First-principles data

| formula | space group | case | theory | result |
|---|---|---|---|---|
| MgZnF4 | Cmmm | - | DFT-PBE | frequency of the lowest Γ-point optical mode (negative values denote imaginary frequencies) 78.41 cm^-1; average ε∞ 2.218 |
| WGeSi | C2/m, no. 12 | - | PET-OMAD-S (machine-learned potential) | frequency of the lowest Γ-point optical mode (negative values denote imaginary frequencies) 122.5 cm^-1 |
| InGa4P5 | Cm, no. 8 | - | DFT-PBEsol | frequency of the lowest Γ-point optical mode (negative values denote imaginary frequencies) 65.49 cm^-1 |
| C | R-3m | sheet, 1 layer | DFT (LDA) | frequency of the lowest Γ-point optical mode (negative values denote imaginary frequencies) 887.8 cm^-1 |
| Ta2MoCo | Fm-3m, no. 225 | - | MACE-MPA-0 (machine-learned potential) | frequency of the lowest Γ-point optical mode (negative values denote imaginary frequencies) 128.6 cm^-1 |
| LiInTe2 | P3m1 | - | PET-OMat-S (machine-learned potential) | frequency of the lowest Γ-point optical mode (negative values denote imaginary frequencies) 27.72 cm^-1 |
| BeGePAs | R3m, no. 160 | - | PET-OMat-S (machine-learned potential) | frequency of the lowest Γ-point optical mode (negative values denote imaginary frequencies) 78.76 cm^-1 |
| SnSi2Ge3 | P3m1, no. 156 | - | PET-OMAD-S (machine-learned potential) | frequency of the lowest Γ-point optical mode (negative values denote imaginary frequencies) 40.32 cm^-1 |
| GaAl4P3As2 | R3m, no. 160 | - | PET-OMAD-S (machine-learned potential) | frequency of the lowest Γ-point optical mode (negative values denote imaginary frequencies) 49.85 cm^-1 |
| CaMgO4 | P21/c | - | MACE-MPA-0+D3(BJ) (machine-learned potential) | frequency of the lowest Γ-point optical mode (negative values denote imaginary frequencies) 118.3 cm^-1 |
| BaFe2PAs | I4mm, no. 107 | - | PET-OMat-S (machine-learned potential) | frequency of the lowest Γ-point optical mode (negative values denote imaginary frequencies) 89.07 cm^-1 |
| In3Ga2AsSb4 | R3m | - | DFT-PBE | frequency of the lowest Γ-point optical mode (negative values denote imaginary frequencies) 25.52 cm^-1 |
| Mn3Ni6InGa2 | P-3m1, no. 164 | - | PET-OMat-S (machine-learned potential) | frequency of the lowest Γ-point optical mode (negative values denote imaginary frequencies) 60.81 cm^-1 |
| InGaS3 | R32, no. 155 | - | DFT-PBEsol | frequency of the lowest Γ-point optical mode (negative values denote imaginary frequencies) 64.76 cm^-1 |
| MoSeTe | Pmn21, no. 31 | - | rVV10 | frequency of the lowest Γ-point optical mode (negative values denote imaginary frequencies) 15.83 cm^-1 |
| W2GeSi3 | Amm2, no. 38 | - | SevenNet-l3i5 (machine-learned potential) | frequency of the lowest Γ-point optical mode (negative values denote imaginary frequencies) 64.47 cm^-1 |